Computed values

Q: What does MACE-MPA-0 (machine-learned potential) give for ordered PtNiSi0.5Ge1.5 (Pm)?
A: The compression modulus is 134 GPa.

Task: estimate the rSCAN result for cubic perovskite PbHfO3.
Answer: compression modulus 185 GPa
In experiments on PbHfO3 (orthorhombic perovskite, Pbam), the bulk modulus is 142 GPa.